formula, case, method, remark, result
"MFM capacitor at 0 V (ferroelectric: tetragonal P4mm PbTiO3 (001), both electrodes: Pt (001))", "17 cation planes thick, ending in TiO2, fcc Pt strained to fit the film, abrupt single-domain model, with Zr in place of all the outermost cations at its top interface, polarized away from the top interface, planes counted from the interface that the polarization points away from", r2SCAN+rVV10, not checked against measurements, out-of-plane component of the cation–anion relative polar displacement for cation layer 13 0.35 Å; out-of-plane component of the cation–anion relative polar displacement for cation layer 14 0.48 Å; out-of-plane component of the cation–anion relative polar displacement for cation layer 15 0.35 Å; out-of-plane component of the cation–anion relative polar displacement for cation layer 16 0.44 Å; out-of-plane component of the cation–anion relative polar displacement for cation layer 17 0.43 Å
short-circuited TiC(001)/KNbO3(001)/TiC(001) heterostructure with KNbO3 in the tetragonal P4mm phase, "16 cation planes thick, ending in NbO2 below and KO above, rock-salt TiC strained to fit the film, abrupt single-domain model, polarized toward the top interface, planes counted from the interface that the polarization points away from", r2SCAN+rVV10, not checked against measurements; the electrode is strained by up to 8.1%, out-of-plane component of the cation–anion relative polar displacement for cation layer 13 0.08 Å; out-of-plane component of the cation–anion relative polar displacement for cation layer 14 0.03 Å; out-of-plane component of the cation–anion relative polar displacement for cation layer 15 0.06 Å; out-of-plane component of the cation–anion relative polar displacement for cation layer 16 -0.13 Å
a shorted capacitor of tetragonal (P4mm) BaTiO3 (001) between TiN(001) electrodes, "16 cation planes thick, ending in TiO2 below and BaO above, rock-salt TiN strained to fit the film, abrupt single-domain model, polarized toward the top interface, planes counted from the interface that the polarization points away from", r2SCAN+rVV10, not checked against measurements; the electrode is strained by up to 6.1%, out-of-plane component of the cation–anion relative polar displacement for cation layer 13 0.11 Å; out-of-plane component of the cation–anion relative polar displacement for cation layer 14 0.08 Å; out-of-plane component of the cation–anion relative polar displacement for cation layer 15 0.10 Å; out-of-plane component of the cation–anion relative polar displacement for cation layer 16 0.01 Å
a shorted capacitor of tetragonal (P4mm) KNbO3 (001) between SrO-ended SrVO3(001) electrodes, "17 cation planes thick, ending in NbO2, cubic perovskite SrVO3 strained to fit the film, abrupt single-domain model, planes counted from the interface that the polarization points away from", r2SCAN+rVV10, not checked against measurements, out-of-plane component of the cation–anion relative polar displacement for cation layer 13 0.04 Å; out-of-plane component of the cation–anion relative polar displacement for cation layer 14 0.01 Å; out-of-plane component of the cation–anion relative polar displacement for cation layer 15 -0.02 Å; out-of-plane component of the cation–anion relative polar displacement for cation layer 16 -0.04 Å; out-of-plane component of the cation–anion relative polar displacement for cation layer 17 -0.11 Å